Simulation summary

HSE06 predicts that K2P in R-3m has a theoretical least direct gap of 0.89 eV.
r2SCAN+rVV10 predicts that BeAl2Ge2As4 in P-421m has a theoretical least direct gap of 0.74 eV.
HSEsol predicts that LiBaP in P63/mmc has a theoretical least direct gap of 1.58 eV, a theoretical band gap with spin-orbit coupling of 1.53 eV, a density of 3.91 g/cm³ and an energy above competing phases of -41 meV/atom.
HSE06 gives Li2Si2O5·10H2O in Cc a theoretical least direct gap of 3.98 eV.
HSE06 predicts that CsAgI2 in C2/c has a theoretical least direct gap of 3.55 eV.
r2SCANh gives La2TiNbO3N3 in R3 a theoretical least direct gap of 2.46 eV, a theoretical band gap with spin-orbit coupling of 2.36 eV, a density of 6.60 g/cm³ and an energy above competing phases of 10 meV/atom.
HSE06 predicts that (NO2)Zr6(SO4)5F15 in P1 has a theoretical least direct gap of 4.03 eV and a theoretical band gap with spin-orbit coupling of 4.03 eV.
HSE06 predicts that LiLa2V3O6(CO3)2 in P-1 has a theoretical least direct gap of 2.16 eV.
HSEsol gives Li4SnTe4 in Pnma a theoretical least direct gap of 1.67 eV, a density of 4.29 g/cm³ and an energy above competing phases of 16 meV/atom.
HSE06 gives ReSi18(NH)9(NH2)N20 in P1 a theoretical least direct gap of 2.81 eV.
HSE06 gives Sc2IrO6 in P321 a theoretical least direct gap of 2.02 eV.
HSE06 gives ordered Cs0.25Li0.75Ge in P-43m a theoretical least direct gap of 2.25 eV and a theoretical band gap with spin-orbit coupling of 2.03 eV.
r2SCAN+U predicts that MnAlBO5 in Pnnm has a theoretical least direct gap of 1.78 eV.
r2SCAN predicts that Y2AgCuO4 in P-1 has a theoretical least direct gap of 2.19 eV.
r2SCAN+U predicts that Na8ZnMn2O3F8 in Cm has a theoretical least direct gap of 1.75 eV.
HSE06 predicts that K2BaGd2O5 in R3m has a theoretical least direct gap of 4.48 eV.